Computed values

With r²SCAN, we obtain for Ge substituting for In in Pd3Cu3In2 [Pmmm] (1 in 8) a substitutional energy of 0.59 eV. With PBEsol, we obtain for Cd substituting for Zn (next to 3 Pt and 5 Zn) in Ca3Pt4Zn7 [P-1] (1 in 14) a substitutional energy of 0.27 eV. With BEEF-vdW, we obtain for Y_{Sr} in strontium gold phosphide SrAuP [P2₁3] (1 in 8) a substitutional energy of 0.39 eV. With BEEF-vdW, we obtain for Ni_{Pt} in intermetallic Sc₄RhPt₂Pd [R3̄m] (1 in 8) a substitutional energy of 1.46 eV. Calculations on Hg_{Zn} in ZnSnAsSb [Cc] (1 in 8) with LDA (remark: doubtful: it includes the strain energy of another functional's geometry) yield a substitutional energy of 0.52 eV. Calculations on Mn substituting for Co (next to 8 Co and 4 Ti) in Ti2RhCo5 [I4/mmm] (1 in 20) with r²SCAN (remark: doubtful: it includes the strain energy of another functional's geometry) yield a substitutional energy of -2.78 eV. With r²SCAN, we obtain for In_{Sn} in tin mercury selenide SnHg₃Se₄ [I4̄2m] (1 in 4) a substitutional energy of -0.82 eV. Calculations on Ga_{Zn} in scandium titanium zinc nitride Sc₂TiZnN [P2/m] (1 in 6) with HSE06 yield a substitutional energy of -0.87 eV.